| Crystal | Symmetry | Case | Method | Remark | Theoretical VBM–CBM gap [eV] | experiment |
|---|---|---|---|---|---|---|
| HfScSn | P4/nmm, no. 129 | - | LDA | - | 0.0 | - |
| CdI2-type hafnium disulfide | - | - | HSE | - | 1.9 | band gap = 1.96 eV (n-type) |
| BCuSSe | Cc, no. 9 | - | r²SCAN | - | 1.6 | - |
| Al₁₆O₄₀RuTi₇ | Fmm2, no. 42 | - | HSE | - | 2.2 | - |
| O₆SrW₂ | C2/m, no. 12 | - | HSE | - | 2.6 | - |
| AgCdGaTe₃ | C222₁, no. 20 | - | DD-RSH-CAM with spin-orbit coupling | - | 1.4 | - |
| silver diphosphide | P2₁/c, no. 14 | - | r²SCAN | - | 0.8 | - |
| ordered AgGaTe₀.₅Se₁.₅ | C2, no. 5 | - | DD-RSH-CAM with spin-orbit coupling | - | 1.6 | - |
| cesium dinitramide | Pca2₁, no. 29 | - | r²SCAN | - | 3.4 | - |
| La36WMo5O72 | P-1 | - | HSE | - | 3.7 | - |
| pyroxene CaGe₂O₆Zn | - | - | HSE | - | 4.5 | - |
| NNd₃Zn | Pm3̄m, no. 221 | - | r²SCAN | 4f levels left out | 0.0 | - |
| Mg₃S₂Se | P3̄m1, no. 164 | - | DD-RSH-CAM with spin-orbit coupling | - | 3.3 | - |
| GeHg₂S₄ | I4̄2m, no. 121 | - | HSE | - | 2.0 | - |
| Ge₁₇O₄₈Sr₁₅ | I4mm, no. 107 | spin polarization neglected | r2SCANh | - | 1.8 | - |
| arsenopyrite-type RuSSb | - | - | HSE | - | 1.6 | - |